HSE06@PBE run on ordered In0.5Ga0.5Se (P-3m1) finished: calculated bandgap = 1.03 eV
GGA-PBEsol run on TiMoAl4(001) slab (C2/m), 6.0 Å film finished: calculated bandgap = 0.00 eV
GGA-PBE run on ZrSiC2 (P3m1), zirconium-site hafnium (site 1 of 2), 1 in 8 finished: calculated widest band gap in the vicinity of the Fermi level = 0.843 eV, calculated HOMO-LUMO energy gap ΔE_HL = 0.843 eV
optB88-vdW run on PtSSe (P21/m), sheet, 2 layers finished: calculated lowest direct bandgap = 1.103 eV
r²SCAN run on HfMoN2 (P-6m2), neutral nitrogen-site vacancy, 36-atom cell, from the pure elements finished: defect formation energy = 0.84 eV
GGA-PBE run on wurtzite aluminium phosphide(10-10) slab (P6_3mc), 6.7 Å film finished: E_vac − E_CBM = 3.95 eV
GGA-PBEsol run on Au2AgSn(001) slab (Cmcm), 12.3 Å film finished: specific surface energy = 0.63 J m⁻²
r²SCAN+D3(BJ) run on Be2Cd3S4Te (I-4m2), (100) surface, 3.9 Å film finished: calculated lowest direct bandgap = 1.691 eV